Within r²SCAN, LiCaFeAs2 (space group #10) is found to have a maximum local moment m_max of 3.26 μ_B, a μ_0M_s of 0.00 T and an energy of the lowest non-ferromagnetic order relative to the ferromagnetic state of -336 meV per magnetic atom. Pa2HfIn4 (space group #127) was studied in r²SCAN (remark: the magnetic order is undecided), where its maximum local moment m_max equals 0.41 μ_B, its μ_0M_s equals 0.00 T, its magnitude of the spin polarisation of the Fermi-level density of states equals 0.0 % and its energy of the lowest non-ferromagnetic order relative to the ferromagnetic state equals -3 meV per magnetic atom. Within r²SCAN, HfTiNi (space group #69) (remark: the magnetic order is undecided) is found to have a maximum local moment m_max of 0.33 μ_B, a μ_0M_s of 0.07 T, a magnitude of the spin polarisation of the Fermi-level density of states of 15 % and an energy of the lowest non-ferromagnetic order relative to the ferromagnetic state of 2 meV per magnetic atom. Within r²SCAN, Ba6Ge (space group #162) is found to have a maximum local moment m_max of 0.26 μ_B, a μ_0M_s of 0.05 T and a magnitude of the spin polarisation of the Fermi-level density of states of 67 %. perovskite HoVO3 was studied in r²SCAN (remark: 4f moments left out), where its maximum local moment m_max equals 1.50 μ_B. When it is measured, the ordered moment is 3 μB (distorted perovskite, for Ho, 4.2 K, neutron diffraction). Within r²SCAN, VMnCo3Sn (space group #12) (remark: the magnetic order is undecided) is found to have a maximum local moment m_max of 3.63 μ_B, a μ_0M_s of 0.00 T, a magnitude of the spin polarisation of the Fermi-level density of states of 0.0 % and an energy of the lowest non-ferromagnetic order relative to the ferromagnetic state of -4 meV per magnetic atom. Within r²SCAN, Rb3IrO4 (space group #139) (remark: the magnetic order is undecided) is found to have a maximum local moment m_max of 0.66 μ_B. ThCoH6 (space group #166) was studied in r²SCAN, where its maximum local moment m_max equals 0.70 μ_B, its μ_0M_s equals 0.17 T, its magnitude of the spin polarisation of the Fermi-level density of states equals 100 % and its energy of the lowest non-ferromagnetic order relative to the ferromagnetic state equals 36 meV per magnetic atom.